Simulation summary

B3LYP predicts that a substitutional Lu impurity at the Y site (LuY) (site 2 of 2) in lanthanum yttrium scandium oxide La₃Y₂ScO₉ in No. 8 (1-in-4 replacement) has a computed widest gap near the Fermi level of 5.608 eV and a computed gap between filled and empty levels of 5.608 eV.

MACE-MPA-0 (machine-learned potential) gives ordered CaMg₁.₅Zn₀.₅(101̄0) in No. 194 (film thickness 5.3 Å) a surface energy of 0.60 J/m².

DFT-HSE06 gives a slab cut parallel to the (101̄1) plane of magnesium lanthanum arsenide Mg₂LaAs₂ (~10 Å thick, indexed on the ordered crystal's axes, outermost As replaced by P) a work function of 4.35 eV.

DFT-r2SCAN gives ordered ZnS₀.₇₅Te₀.₂₅ in No. 160 a lattice constant a of 3.943 Å and a lattice constant c of 38.66 Å.

MACE-MPA-0 (machine-learned potential) predicts that the niobium chromium ruthenium nitride Nb₂CrRuN₂ in No. 99 has a formation energy of -0.65 eV per atom.

DFT-PBEsol gives a neutral Ni-on-Co antisite defect (NiCo) (site 2 of 2) in WCo₂Ni intermetallic in No. 119 (calculated in a cell of 36 atoms) a density of states within about 0.4 eV of the Fermi level of 1.056 states/eV per atom, a spin polarisation near the Fermi level of -24.51 %, a net spin moment of the cell of 7.9 μB and a largest spin moment on one atom of 0.603 μB.

PBEsol+SOC gives the (001) facet of MnCoPt₂Ni₂ intermetallic in No. 10 (film thickness 19.0 Å) a net magnetic moment of 1.19 μB per atom.

EAM (force field) gives TiCoAl in Cmcm (remark: doubtful: it relaxed to a cell whose proportions differ from the given one's by over 8%) a shear modulus (Hill average) of 40.21 GPa, a Young's modulus (Hill average) of 108.9 GPa, a Poisson's ratio (Hill average) of 0.354, a longitudinal speed of sound in a polycrystal of 6.014 km/s, a transverse speed of sound in a polycrystal of 2.860 km/s and an elastic Debye temperature of 387.8 K.

DFT-HSE06 predicts that ordered Sn₀.₆₂₅Ge₀.₃₇₅O in No. 25 has a computed smallest direct gap of 0.703 eV.

MACE-MPA-0 (machine-learned potential) gives the (110) facet of Ti₂MoAu intermetallic in No. 123 (film thickness 11.3 Å) a surface energy of 1.86 J/m².

TM predicts that V₄Cr₃Ga intermetallic in No. 123 has a density of states within about 0.4 eV of the Fermi level of 0.878 states/eV per atom.

DFT (LDA) predicts that Hf2Nb2TiC5 in R3m has a density of states within about 0.4 eV of the Fermi level of 0.293 states/eV per atom.

r2SCAN+rVV10 predicts that a substitutional Co impurity at the Zn site (CoZn) (next to 10 Zn) in MgNiZn₁₁ intermetallic in No. 2 (1-in-22 replacement) has a density of states within about 0.4 eV of the Fermi level of 0.290 states/eV per atom.

DFT-PBEsol predicts that a substitutional Y impurity at the Gd site (YGd) in Mg₃Gd intermetallic in No. 225 (1-in-8 replacement) (remark: not the ground state) has a substitution energy of -0.03 eV.

DFT (LDA) gives a slab cut parallel to the (100) plane of yttrium iridium phosphide YIr₂P₂ (ca. 8 Å thick, in the ordered crystal's own setting) a work function of 4.50 eV.

DFT-r2SCAN gives a substitutional Zr impurity at the La site (ZrLa) (next to 1 Ag and 2 Rh) in La₈Rh₅Ag intermetallic in No. 82 (1-in-16 replacement) (remark: doubtful) a substitution energy of 0.64 eV.